Computed values

TiSi in Pnma, S trapped at a vacancy of Ti, S next to 1 Si and 4 Ti, host Si displaced off the lattice sites by DFT-r2SCAN => shortest S-Si distance 2.20 Å, shortest S-Ti distance 2.51 Å, distance of S from the nearest ideal Si site (a vacated one) 1.21 Å, distance of S from the nearest vacated Ti site 1.4 Å